DFT results

When a Cl atom (in BCl2; bonded to B, and to Si of the surface) of reacted BCl3 (split into BCl2 (on Co and Si) and Cl (on Co and Si)) on adsorbate-free CoSi$_{2}$(111) cut to expose an intact Si-Co-Si sandwich layer (coverage = 0.91/nm2) is calculated with RPBE ΔSCF on r²SCAN+rVV10 geometries (remark: its lab check passed, but had no case like this; other products may be lower), the E$_{B}$(Cl 2p3/2) (E$_{F}$ = 0, calibrated to one experimental line) is 199.24 eV.
We ran HSE06 on a B substitutional paired with the vacancy (B$_{\mathrm{C}}$–V$_{\mathrm{C}}$) in diamond (C) (charge 0, spin 1/2, about Cs symmetry, nucleus: C with 4 C at 1.50 to 1.56 Å, 1.5 Å from the atom with the most spin, mean of 2 alike) (remark: may be spin-contaminated) and found that its smallest-magnitude principal value of the ¹³C hyperfine tensor is -13.6 MHz, its ¹³C hyperfine tensor eigenvalue with the second-largest absolute value is -16.6 MHz, its ¹³C hyperfine tensor eigenvalue with the largest absolute value is -17.6 MHz and its core spin-polarisation contribution to the ¹³C Fermi contact term is 1.90 MHz.
When gaseous YMe3 (name: trimethylyttrium) is calculated with CCSD(T)//ωB97X-D3(BJ) (remark: not checked against measurements), the ionisation energy (vertical) is 8.57 eV, the adiabatic ionisation energy is 7.83 eV, the EA_v is 0.70 eV, the electron affinity E(optimized neutral) − E(optimized anion) is 0.86 eV and the anion VDE is 0.93 eV.
We ran rev-vdW-DF2 on CHOH adsorbed on W(110) (remark: this method missed its lab check; some starts fell apart, so it may be short-lived) and found that its E$_{form}$ (ref. CH$_{4}$(g), H$_{2}$O(g), H$_{2}$(g)) is 0.80 eV.